* 2H-MoTe2 (P63/mmc) with Ti on 4.17% of the Mo sites (5.4×10²⁰ cm⁻³), bulk layered crystal, periodic array of neutral dopants, at the undoped r2SCAN+rVV10 lattice, site symmetry mm2, no spin-orbit coupling: TASK on r2SCAN+rVV10 geometries (remark: not checked against measurements; another form is close in energy, and other methods may prefer it) CBM weight on Ti 1.3 %, conduction-band-edge spin splitting ΔEc (minority − majority) 0.077 eV